Relaxed structures from a DFT study of a free-standing (011) film of 5 cation layers cut from polar orthorhombic (Pmn21) HfO2; indexed on a 3.4 × 5.1 × 3.8 Å cell, with 2 H2O taken up on each face per 43 Å² cell, faces named by its polarization as cut

They can include metastable forms, forms that only their symmetry keeps from distorting, and reference structures, such as a clean host or a free molecule. Many lattices were held, and may come from another functional. Learned potentials proposed many of the starting structures, and made any amorphous part.

A film (8 H, 20 Hf and 44 O atoms), relaxed in r2SCAN+rVV10:
72
Lattice="6.8114 0 0 3.4057 6.3776 0 0 0 32" pbc="T T F"
H 5.842 2.657 6.992
H 2.267 1.151 7.257
H 6.943 1.608 7.506
O 5.935 1.847 7.503
O 1.516 1.164 7.854
H 9.096 5.838 7.951
O 8.937 5.054 8.494
O 5.139 4.242 9.013
O 3.839 0.836 9.204
O 7.344 3.127 9.61
Hf 7.06 5.145 9.591
Hf 5.341 2.253 9.687
O 6.715 0.71 9.949
Hf 1.869 1.593 9.856
Hf 3.591 5.1 10.141
O 3.32 2.998 10.454
O 5.502 6.024 10.732
O 8.378 5.194 11.078
O 5.515 2.617 11.691
O 1.576 1.874 12.085
O 3.758 4.922 12.272
Hf 3.55 2.782 12.6
O 3.786 0.78 12.766
Hf 5.253 6.29 12.899
Hf 8.541 5.641 13.055
O 6.6 4.762 13.17
Hf 6.831 2.761 13.266
O 6.637 0.627 13.636
O 2.014 3.672 13.817
O 4.865 2.908 14.173
O 2.011 0.305 14.883
O 8.275 5.91 15.246
O 7.052 2.584 15.416
Hf 6.858 0.452 15.779
O 3.679 4.826 15.906
Hf 8.556 3.938 16.024
Hf 5.026 3.297 16.159
O 3.099 2.424 16.289
Hf 3.331 0.428 16.446
O 6.517 4.666 16.775
O 5.315 1.341 16.969
O 1.361 0.588 17.345
O 8.704 4.303 18.012
O 4.761 3.559 18.387
O 3.55 0.239 18.574
Hf 6.729 4.481 18.896
O 6.968 2.487 19.109
Hf 5.047 1.596 19.21
Hf 1.51 0.952 19.335
O 6.396 0.071 19.418
Hf 3.235 4.451 19.57
O 2.999 2.312 19.935
O 5.21 5.372 20.119
O 8.059 4.673 20.454
O 5.173 1.944 21.205
O 1.244 1.206 21.55
O 3.456 4.226 21.671
Hf 3.179 2.126 22.075
O 3.393 0.137 22.422
Hf 8.209 4.985 22.387
Hf 4.846 5.613 22.377
O 6.252 4.105 22.644
Hf 6.515 2.075 22.776
O 9.644 6.348 22.933
O 1.678 3.087 23.179
O 4.533 2.286 23.716
H 4.457 3.033 24.319
O 4.84 5.732 24.445
H 0.684 0.674 24.87
O 7.12 1.624 24.899
H 5.683 5.58 24.882
H 7.898 2.19 25.008

A film (8 H, 20 Hf and 44 O atoms), relaxed in r2SCAN+rVV10:
72
Lattice="6.8114 0 0 3.4057 6.3776 0 0 0 32.4" pbc="T T F"
H 2.449 2.664 6.996
H 5.699 1.174 7.252
H 3.556 1.617 7.501
O 2.547 1.851 7.501
O 4.946 1.183 7.846
H 5.705 5.82 7.949
O 5.544 5.037 8.492
O 8.559 4.23 9.012
O 0.449 0.825 9.203
O 3.952 3.119 9.625
Hf 3.671 5.135 9.592
Hf 1.951 2.241 9.686
O 3.329 0.697 9.932
Hf 5.291 1.582 9.854
Hf 7.011 5.089 10.141
O 6.739 2.986 10.457
O 8.924 6.014 10.731
O 4.993 5.197 11.076
O 2.121 2.584 11.693
O 4.996 1.855 12.089
O 7.179 4.907 12.271
Hf 6.971 2.766 12.601
O 7.204 0.768 12.793
Hf 8.674 6.272 12.901
O 3.214 4.741 13.144
Hf 5.15 5.622 13.057
Hf 3.439 2.744 13.268
O 3.243 0.608 13.645
O 5.436 3.656 13.819
O 8.289 2.919 14.171
O 5.423 0.242 14.891
O 4.881 5.874 15.255
O 3.659 2.561 15.413
Hf 3.466 0.425 15.784
Hf 5.163 3.906 16.036
O 7.091 4.805 15.966
O 6.526 2.39 16.249
Hf 8.443 3.27 16.163
Hf 6.746 0.399 16.45
O 3.121 4.632 16.798
O 1.922 1.315 16.971
O 4.786 0.618 17.341
O 5.296 4.197 18.034
O 8.177 3.5 18.401
O 0.148 0.198 18.57
Hf 3.337 4.434 18.919
Hf 1.645 1.54 19.21
O 3.559 2.454 19.221
O 3.014 0.018 19.341
Hf 4.924 0.906 19.344
Hf 6.65 4.406 19.582
O 6.409 2.26 19.965
O 8.619 5.33 20.118
O 4.688 4.734 20.456
O 1.736 1.743 21.224
O 4.665 1.105 21.581
O 6.854 4.166 21.676
Hf 6.589 2.039 22.11
O 2.896 3.987 22.4
Hf 4.822 4.928 22.406
Hf 8.289 5.497 22.416
O 6.788 0.061 22.608
Hf 3.091 1.987 22.748
O 6.289 6.285 23.07
O 5.093 3.029 23.211
O 7.954 2.315 23.695
H 7.934 3.23 24.074
O 8.222 4.907 24.385
H 4.3 2.722 24.905
H 7.499 5.334 24.855
O 3.491 2.183 25.002
H 2.805 2.733 25.404
